Simulation summary

We ran hybrid DFT (HSE06) on the point defect B(Hf) in monoclinic HfO2 (space group P21/c) (charge +1, spin 1, about C1 symmetry, nucleus: Hf with 7 O at 2.02 to 2.34 Å, 4.03 Å from the atom with the most spin) (remark: a lower, rearranged state exists; the isotropic part lacks core polarization) and found that its ¹⁷⁷Hf HFC principal value Aii (lowest in magnitude) is -16.0 MHz, its intermediate-magnitude principal value of the ¹⁷⁷Hf hyperfine tensor is -17.1 MHz and its principal component of A(¹⁷⁷Hf) with the largest absolute value is -17.9 MHz. When the (C(O)–Va(O)) defect complex in ZrHfO4 (space group Pc) (polar orthorhombic phase, Hf and Zr in alternate (001) planes, charge -1, spin 1/2, on the O site with 1 Hf and 2 Zr at a mean 2.11 Å and the O site with 2 Hf and 2 Zr at a mean 2.19 Å, about C1 symmetry, nucleus: Hf with 5 O at 2.08 to 2.21 Å and 1 C at 2.12 Å, 3.93 Å from the atom with the most spin) is calculated with hybrid DFT (HSE06) (remark: this charge is never the stable one; the isotropic part lacks core polarization), the ¹⁷⁷Hf HFC principal value Aii (lowest in magnitude) is 16.6 MHz, the intermediate-magnitude principal value of the ¹⁷⁷Hf hyperfine tensor is 19.4 MHz and the principal component of A(¹⁷⁷Hf) with the largest absolute value is 34.8 MHz. We ran hybrid DFT (HSE06) on the point defect Va(Hf) in HfSiO4 (space group I41/amd) (charge +1, spin 1/2, about C1 symmetry, nucleus: Hf with 8 O at 2.11 to 2.29 Å, 4.22 Å from the atom with the most spin) (remark: the state is in doubt; the isotropic part lacks core polarization) and found that its ¹⁷⁷Hf HFC principal value Aii (lowest in magnitude) is -1.03 MHz, its intermediate-magnitude principal value of the ¹⁷⁷Hf hyperfine tensor is -1.40 MHz and its principal component of A(¹⁷⁷Hf) with the largest absolute value is -1.50 MHz. When the (Hf(Si)–O(i)) defect complex in quartz (SiO2) (space group P3221) (charge -1, spin 1/2, about C1 symmetry, nucleus: Hf with 5 O at 1.94 to 2.05 Å, part of the defect, 2.04 Å from the atom with the most spin) is calculated with hybrid DFT (HSE06) (remark: the isotropic part lacks core polarization), the ¹⁷⁷Hf HFC principal value Aii (lowest in magnitude) is -39.0 MHz, the intermediate-magnitude principal value of the ¹⁷⁷Hf hyperfine tensor is -41.0 MHz and the principal component of A(¹⁷⁷Hf) with the largest absolute value is -42.3 MHz.